TaMnNi2 (space group I4/mmm, #139); DFT (PBEsol); average DOS within approximately ±0.2 eV of the Fermi level 0.711 states/eV per atom; ⟨vF⟩ 3.380 10⁵ m/s; spin polarisation of the electronic states near the Fermi level -29.27 %; max. atomic spin moment ms 2.025 Bohr magnetons; E_MCA (positive: easy axis, negative: easy plane) -0.646 meV/atom; E_MCA/V (easy axis positive) -8.478 MJ/m³